Computed values

According to TASK, ilmenite-type MgSiO3 has a median energy of the optical transitions of 16.41 eV.
According to r²SCAN, Ba3PbO4 [Amm2] has a median energy of the optical transitions of 6.951 eV.
At the HSE06+BSE level, GeGaF5 [C2/c, No. 15] (lattice fixed to that of SnGaF5) shows a median energy of the optical transitions of 7.199 eV.
According to HSE, AgGaSO [P1, No. 1] (ordered, space group P1, 60% unlike pairs) (remark: doubtful: a label or description may not fit the structure that was computed) has a median energy of the optical transitions of 7.450 eV.
According to mBEEF, Sc2S3 [Fddd, No. 70] has a median energy of the optical transitions of 5.093 eV.
At the HSE06+BSE level, MgTe [P4_2/mnm, No. 136] ([100] axis strained by +1%, remaining dimensions unchanged) shows a median energy of the optical transitions of 4.357 eV.
At the GW (G0W0 from r2SCAN) level, Mn3WO6 [R-3, No. 148] (remark: not the ground state) shows a median energy of the optical transitions of 7.000 eV.
At the r2SCAN+rVV10 level, PbSnO3 [R-3c, No. 167] shows a median energy of the optical transitions of 6.752 eV and an energy relative to the Fd-3m structure of -125.9 meV/atom.